| Crystal | Space group | Case | Method | Remark | Result |
|---|---|---|---|---|---|
| gas-phase dissociation GaMe2(OSiMe3) → GaMe2 + OSiMe3 | - | - | PBE0-D3(BJ)//ωB97X-D3(BJ) | not checked against measurements | bond dissociation energy at 0 K 4.67 eV |
| 2H-MoS2 | - | interstitial hydrogen | HSE06 hybrid DFT | a charge may not be stable; not checked against measurements | (+1/0) thermodynamic transition level above the valence band edge 0.96 eV; donor ionization energy (+1/0) 0.49 eV; acceptor ionization energy (0/-1) 1.18 eV; (0/-1) thermodynamic transition level below the conduction band edge 0.26 eV |
| the gas-phase reaction Co(MeCp)(cod) → Co(MeCp) + cod | - | cod: 1,5-cyclooctadiene | CCSD(T)//PBE0-D3(BJ) | not checked against measurements; the program warned about an electronic state | BDE_298 353.3 kJ mol⁻¹ |
| unsupported 6-cation-layer Hf0.5Zr0.5O2 (010) slab cleaved from the monoclinic P21/c phase | - | interleaved Hf and Zr planes, top and bottom surfaces each with 2 HCl adsorbed per 27 Å² cell | HSE06 on r2SCAN+rVV10 geometries | not checked against measurements; sensitive to the arrangement of H; the k-mesh can miss a band edge | ionization energy averaged over both surfaces 8.51 eV; EA (average of both surfaces) 3.85 eV; computed energy gap (counting any surface states) 4.66 eV |
| one Co atom on free-standing monolayer 1H-MoSe2 with two Se vacancies, one in each face and as close as they can be | - | - | HSE06+rVV10 on r2SCAN+rVV10 geometries | the same calculation in r2SCAN+rVV10 missed its lab check | E_sheet + E_free atom − E_sheet+atom at the most stable site 3.15 eV; transition-state energy for penetration relative to the free atom -1.21 eV; ΔE at the most stable site, relative to an adatom on the defect-free sheet -2.03 eV; energy at the top of the pass-through path measured from the adatom state on the pristine monolayer -0.09 eV |
| amorphous In-Ga-Zn oxide (In:Ga:Zn = 2:1:1) | - | Zn atom (bonded to 4 O; to 5 O without the defect; 2.11 Å from the defect) at interstitial H (charge -1; as a hydroxyl; nearest metals Zn at 2.1 Å, Zn at 2.3 Å, Ga at 2.3 Å, In at 2.7 Å and In at 3.0 Å) | LAK on r2SCAN geometries | such values missed their lab check; a learned potential made the glass; it may ionize in a larger cell; metals trap two of the electrons, and in HSE06 such forms are almost never as stable as charge +1 | nuclear quadrupole coupling constant C_Q of ⁶⁷Zn 22.3 MHz |
| H/Si(100)-(2×1) with H-Si-Si-H dimers | - | etch step H(g) → H (on the site's neighbour Si), with none of the surface's bonds parted (the first reaction of H• near the Si-Si back bond of (*O)(*Si)(*SiH)SiH; O inserted in one of its back bonds), 1.18 nm² surface cell | r2SCAN+rVV10 | - | length of the newly formed Si–H bond in the product 1.55 Å |
| gaseous Ru(C2H4)(CO)⁺ | - | doublet, cation of: carbonyl(ethylene)ruthenium | ωB97X-D3(BJ) | - | shortest centre–ligand Ru–C bond distance 1.835 Å; maximum Ru–C distance (central atom to ligand) 2.103 Å; C-Ru-C2H4 angle 92 degrees |
| Co(0001), with a full layer of H in fcc hollows versus amorphous SiO2 with 4.1 OH per nm² | - | initial uptake of HfCl4 with no inhibitor, precursor pressure at the surface 10 Pa | transition-state theory on r2SCAN+rVV10 (no better than guessing on published processes) | this method missed its lab check on sticking probabilities; first steps on ideal surfaces, not a film's selectivity; one patch of a glass that a learned potential made; the limits are for a further step that takes 1 s or no time; the slab has a lower form; this approach missed its lab check on selectivity; uptake on H-covered Co may be too high | lower limit of log10 of the uptake rate on H-covered Co over that on SiO2 (150 °C) -19.3; lower limit of log10 of the uptake rate on H-covered Co over that on SiO2 (250 °C) -18.9; lower limit of log10 of the uptake rate on H-covered Co over that on SiO2 (350 °C) -18.5; upper limit of log10 of the uptake rate on H-covered Co over that on SiO2 (150 °C) -8.2; upper limit of log10 of the uptake rate on H-covered Co over that on SiO2 (250 °C) -7.5; upper limit of log10 of the uptake rate on H-covered Co over that on SiO2 (350 °C) -7.0 |
| wurtzite AlN with 29.2% Sc on the cation sublattice | - | no applied stress, one quasirandom Al34Sc14N48 supercell, lowest-energy route found for polarity inversion of 48 f.u., path unconstrained | DFT-LDA | not checked against measurements | activation barrier for ferroelectric switching 66.9 meV per formula unit |
| atomic Br adsorbed on Si-terminated C54-TiSi2(111) precovered with 8.8 Br per nm² | - | 1.36 nm² cell | optB88-vdW//rev-vdW-DF2 | the same calculation in rev-vdW-DF2 missed its lab check on clean surfaces; the surface itself rearranges; the layer has a lower arrangement that the search missed; the search may have missed a lower arrangement of the layer; may include a further rebuilding of the surface; the layer is metastable | adsorption energy E_ads (negative = bound) -2.66 eV; E_ads − E_ads(clean surface), positive if weaker 0.18 eV |
| HfO2 in the tetragonal P42/nmc phase with 6.25% cerium substitution on the cation sublattice | - | epitaxially strained to the (001) plane of the polar phase at -3% biaxial strain, in its own lowest-energy orientation, single Hf30Ce2O64 SQS | r2SCAN meta-GGA | not checked against measurements | minimum pseudocubic lattice parameter 4.906 Å; b_pc (a_pc ≤ b_pc ≤ c_pc) 5.110 Å; largest pseudocubic lattice parameter 5.272 Å |
| BN monolayer on a polar CuInP2Se6 monolayer | - | commensurate √7×√7/1×1 stack, 19° relative rotation, matching strain applied to the polar layer, its dipole moment directed away from BN, which faces its copper-free side | HSE06-D3(BJ) on r2SCAN+rVV10 geometries | not checked against measurements | ΔV (vacuum above minus vacuum below) -0.231 V |
| Mo(110) with adsorbed CH2C(O)CC(C)O | - | - | r2SCAN+rVV10//rev-vdW-DF2 | the same calculation in rev-vdW-DF2 missed its lab check | formation energy taking CH4(g), H2O(g) and H2(g) as reference states 4.97 eV |
| 3C-SiC | No. 216 | substitutional tellurium on the carbon site, charge state +2 | PBEsol (partly with r2SCAN force constants) + T-matrix | not checked against measurements; the defect's scattering is probably a little low; a weak resonance can come from the cell's size | phonon frequency at the scattering resonance 3.8 THz |
| gas-phase ion-pair formation e⁻ + W(C2Me2)(CO)4 → W(CO)4⁻ + MeC≡CMe⁺ + e⁻ | - | C2Me2: 2-butyne | PBE0-D3(BJ)//ωB97X-D3(BJ) | not checked against measurements | 0 K thermochemical limit for the reaction 9.61 eV |
| C | No. 227 | potassium at a substitutional site, q = +1, S = 2/2, without phonon–carrier scattering, n_def = 1×10²⁰ cm⁻³ | HSE06 (partly with r2SCAN force constants) + T-matrix and Boltzmann transport | the same calculation in r2SCAN missed its lab check on dopants that give free carriers; leaves out scattering by the defect's spin or reorientation; from a small supercell, whose images affect the defect strongly; rough, as it relaxed to another structure than r2SCAN's; that move may be an artifact of one k-point | mean phonon-defect scattering rate τ⁻¹ at 4 THz from the force-constant perturbation V_K alone 1.6 ns⁻¹; mean phonon-defect scattering rate τ⁻¹ at 6 THz from the force-constant perturbation V_K alone 13 ns⁻¹; mean phonon-defect scattering rate τ⁻¹ at 8 THz from the force-constant perturbation V_K alone 130 ns⁻¹; mean phonon-defect scattering rate τ⁻¹ at 12 THz from the force-constant perturbation V_K alone 150 ns⁻¹; mean phonon-defect scattering rate τ⁻¹ at 16 THz from the force-constant perturbation V_K alone 140 ns⁻¹; mean phonon-defect scattering rate τ⁻¹ at 24 THz from the force-constant perturbation V_K alone 130 ns⁻¹ |
| otherwise H-terminated Ge(110) | - | band of the antisymmetric deformation of GeH3 bonded to Ge (2 modes per cell) at the reacting site after the step GeH4(g) → GeH3* + H* (at two bonded surface atoms (bare Ge and bare Ge)), cell area 1.4 nm² | r2SCAN+rVV10 | not checked against measurements; this method's intensities are noisy on Si and Ge, and weak ones by twofold or more; the product may have lower forms | IR intensity per cell with the field normal to the surface 3.5 km/mol |
| Ir | Fm-3m | free-standing 0.68 nm thick (110) film, 5 atomic layers | r2SCAN meta-GGA | this method missed its lab check on elements' work functions; magnetic here, unlike the bulk, perhaps spuriously | Φ 4.66 eV |
| OH⁺ + Mg(OH) + 2e⁻ fragmentation channel of gas-phase Mg(OH)2 under electron impact | - | - | PBE0-D3(BJ)//ωB97X-D3(BJ) | not checked against measurements | 0 K thermochemical limit for the reaction 17.37 eV |
| a-In2O3 | - | In atom (bonded to 5 O; 3.65 Å from the defect) at an O vacancy (charge +2; the missing O was bonded to 3 In; nearest metals In at 2.1 Å, In at 2.1 Å, In at 2.3 Å, In at 3.5 Å and In at 3.6 Å) | r2SCAN meta-GGA | not checked against measurements; a learned potential made the glass; includes a lasting rearrangement of the glass; without the cell's charged background, about 0.2 eV higher per unit of positive charge; with the core hole its sign may differ | In 1s BE shift (initial state only) vs. mean In BE of the defect-free film 0.71 eV; change in the atom's initial-state In 1s binding energy on introducing the defect 0.28 eV |
| a Ge vacancy near the interface of SiO2 on Si0.75Ge0.25(001) strained to Si | - | 0.5 Å into the Si0.75Ge0.25 from interface 1, at a site bonded to 1 Ge + 3 Si, Fermi level at the VBM of Si0.75Ge0.25, against Ge | r2SCAN meta-GGA | one site in one model; includes a wider rearrangement of the stack; not checked against measurements | E^f (q = 0) 0.55 eV |
| gaseous LiCp | - | name: (cyclopentadienyl)lithium | binary-encounter-Bethe (BEB) theory on Hartree-Fock orbitals with an ωB97M-V threshold | not checked against measurements | maximum total electron-impact ionization cross section 13.2 Å²; energy of the electron-impact ionisation cross-section maximum 68 eV |
| gas-phase dissociative electron attachment e⁻ + nHexNH2 → CH3CH2CH2CH2CH2CHNH2 + H⁻ | - | parent molecule: hexylamine | PBE0-D3(BJ)//ωB97X-D3(BJ) | not checked against measurements | 0 K thermochemical limit for the reaction 3.11 eV |